| crystal | symmetry | system | method | calculated VBM–CBM gap [eV] |
|---|---|---|---|---|
| ordered C2Te0.5S2.5 | Pc, #7 | at a pressure of 2 GPa | vdW-DF2 | 0.68 |
| Al2Cu3Co2Nb | P3m1, #156 | - | TM | 0.00 |